{"compound": "Sr2AlSbO6", "space_group": "Fm-3m", "method": "DD-r2SCANH with spin-orbit coupling", "offset of the lowest direct gap above the band gap computed with DD-r²SCANH [eV]": 0.00}
{"compound": "Ti28Au12Si2C21", "space_group": "P-1", "system": "(001) surface plane", "method": "the study of adsorption in HSE06 (starting from r2SCAN's structures)", "DFT-HSE06 adsorption energy of atomic hydrogen [eV]": -0.38, "DFT-HSE06 adsorption energy of atomic chlorine [eV]": -0.99, "HSE06 adsorption energy difference ΔE_H* − ΔE_Cl* [eV]": 0.61}
{"compound": "selenium disulfide (SeS2)", "space_group": "C2", "method": "r2SCAN+rVV10", "bulk elastic modulus [GPa]": 18}
{"compound": "Gd2FeSbO7", "space_group": "Imma", "system": "(011) surface plane", "method": "r2SCAN+U", "remark": "may be polar", "γ_surf [J/m²]": 1.27}